Benchmark for Ba2Pb (Pnma)

Formation energy
- lab: -201 kJ/mol, or -0.694 eV/atom (formation enthalpy)
- calculated, r2SCAN+rVV10: -0.747 eV/atom
- calculated, r2SCAN: -0.745 eV/atom
- calculated, PBE: -0.558 eV/atom
- calculated, PET-OMAD-S (machine-learned potential): -0.576 eV/atom
- calculated, HSE06: -0.676 eV/atom